Simulation summary

Crystal & Case & Functional & Remark & Result \\
\hline
Si(111), with one OH on each top Si atom & etch step (*Si)3Si(OH) + HF(g) → (*Si)3SiF + H2O(g) (HF replacing OH), 1.15 nm² supercell & RPBE//r2SCAN+rVV10 & r2SCAN+rVV10 missed its lab check on barriers & intrinsic barrier from the adsorbed state 0.98 eV; transition state energy with respect to the separated reactants 0.58 eV; reverse reaction barrier with the products still adsorbed 0.72 eV \\
a-SiO$_{2}$ with 4.1 OH/nm² & reaction O-SiPh(OMe)2* + H2O → O-SiPh(OH)(OMe)* + MeOH (co-reactant's ligand exchange; following O-H* + SiPh(OMe)3 → O-SiPh(OMe)2* + MeOH; the grafted Si is bonded to one O of the surface), 1.45 nm² supercell & HSE06-D3(BJ)//r2SCAN+rVV10 & r2SCAN+rVV10 missed its lab check on barriers; a higher saddle may lie on the way; one patch of a glass that a learned potential made & forward reaction barrier from the adsorbed state 1.24 eV; E$_{TS}$ relative to separated reactants 0.67 eV; reverse activation barrier measured from the adsorbed final state 0.77 eV \\
Si0.5Ge0.5(100)-(2×1), with one F on each dimer atom & etch step F(g) → F (on its neighbour Si), with the surface's Si-Si parted (the first reaction of F• near the Ge-Si dimer bond of (*Ge)2(*SiF)GeF), 1.22 nm² cell & HSE06-D3(BJ)//r2SCAN+rVV10 & this method missed its lab check on barriers; a barrierless path may exist; a lower path may exist; another bond may react more easily; its electronic state is in doubt; one random arrangement of the alloy; semilocal DFT tends to lower or remove radicals' barriers; the etchant has already bound at the start; the saddle may be that of another motion & activation energy from the initial state 0.35 eV; transition state energy with respect to the separated reactants -2.31 eV \\